{"formula": "B2PSb", "sg": "P-4m2", "case": "at p = 6 GPa", "xc": "GW (G₀W₀@PBEsol)", "calculated smallest direct gap [eV]": 1.147}